Computed values

With LAK on r2SCAN geometries, we obtain for an O atom (bonded to 4 In at 2.06 to 2.64 Å) in a-InGaZnO₄ (low density, 5.24 g/cc) (defect-free, quenched sample 3) (remark: such values missed their lab check; a learned potential made the glass) a nuclear quadrupole coupling constant C_Q of ¹⁷O of 2.39 MHz.